First-principles data

zincite (zinc oxide), silver–sodium defect pair (AgZn–NaZn), charge -1, spin 1/2, about Cs symmetry, nucleus: Zn with 4 O at 1.92 to 1.97 Å, 3.27 Å from the atom with the most spin, mean of 2 alike; DD-PBE0 on HSE06 geometries (remark: sensitive to the k-mesh); ⁶⁷Zn quadrupolar coupling constant C$_Q$: -6.81 MHz; N↑ − N↓ in the atom's Voronoi cell: 0.003 electrons
alpha-alumina (No. 167), hafnium–zinc defect pair (HfAl–ZnAl), charge -1, spin 1/2, about C1 symmetry, nucleus: Zn with 6 O at 1.91 to 2.25 Å, part of the defect, 2.82 Å from the atom with the most spin; DD-PBE0 on HSE06 geometries; ⁶⁷Zn quadrupolar coupling constant C$_Q$: 17.9 MHz; N↑ − N↓ in the atom's Voronoi cell: 0.007 electrons
wurtzite AlN (P63mc), O on N's site next to Zn on Al's site, charge +1, spin 1/2, about Cs symmetry, nucleus: Zn with 3 N at 1.92 to 2.13 Å and 1 O at 2.15 Å, part of the defect, 2.13 Å from the atom with the most spin; r2SCAN on HSE06 geometries; ⁶⁷Zn quadrupolar coupling constant C$_Q$: -40.7 MHz; N↑ − N↓ in the atom's Voronoi cell: 0.060 electrons
IGZO (No. 10), lithium–zinc defect pair (LiZn–ZnGa), Ga and Zn ordered in rows, charge -1, spin 1/2, about C1 symmetry, nucleus: Zn with 4 O at 1.97 to 1.99 Å, 1.97 Å from the atom with the most spin; r2SCAN on HSE06 geometries; ⁶⁷Zn quadrupolar coupling constant C$_Q$: -4.93 MHz; N↑ − N↓ in the atom's Voronoi cell: 0.005 electrons